formula & space group & system & measured & functional & remark & result \\
\hline
monoclinic yttrium oxide & - & external pressure of 5 GPa & Y2O3 (Ia-3) at ambient pressure: band gap 5.6 eV (approximate) & HSE06 & - & theoretical minimum direct energy gap 5.908 eV; median photon energy hν for optical transitions 10.84 eV \\
AgSnCl$_3$ & P1 & - & - & HSE06 & - & theoretical E$_g$ 3.86 eV \\
ScPb2TaO6 & I4/m & at 6 GPa & - & ωB97X & - & theoretical E$_g$ 8.54 eV \\
AuC$_2$N$_3$ & Cmcm & - & - & TASK & doubtful & harmonic mean of the directional hole effective masses 0.808 m_0 \\
rock-salt lanthanum nitride & Fm$\bar{3}$m & - & Debye temperature 300 K (B1, calorimetric, computed per mole of metal atoms, not per mole of all atoms, low-temperature specific heat) & HSE06 & - & VRH Poisson's ratio 0.261; polycrystalline longitudinal sound velocity 5.884 km/s; v$_t$ (polycrystal) 3.346 km/s; Debye temperature from elastic constants 418.9 K \\
MgCd3O4 & Pmmm & - & - & HSE06 & - & atomic volume 12.3 A^3/atom \\
Pb$_2$TeSe$_6$ & P$\bar{3}$1m & - & - & r²SCAN+D3(BJ) & - & atomic volume 25.8 A^3/atom \\
MoPt3Se8 & C2/m & - & - & HSE06 & doubtful: it includes the strain energy of another functional's geometry & formation energy -0.38 eV per atom \\
C$_4$H$_5$BrN$_2$O & P$\bar{1}$ & -2% biaxial strain parallel to (001) & - & HSE06+BSE & - & binding energy E$_{bind}$ of the lowest momentum-direct exciton 1.620 eV; excitation energy of the lowest-lying bright excitonic state 3.847 eV; BSE refractive index at 589 nm 1.830 \\
Y$_3$Sc$_2$In$_2$N$_7$ & I4/mmm & - & - & HSE06 & - & theoretical E$_g$ 1.36 eV \\
V$_5$Ge & Cmmm & +0.75% biaxial strain parallel to (100) & - & PET-OMat-S (machine-learned potential) & - & atomic volume 13.6 A^3/atom \\
BaMn$_2$NP & Cmcm & external pressure of 7.5 GPa & - & MACE-MPA-0 (machine-learned potential) & not the ground state & atomic volume 14.4 A^3/atom \\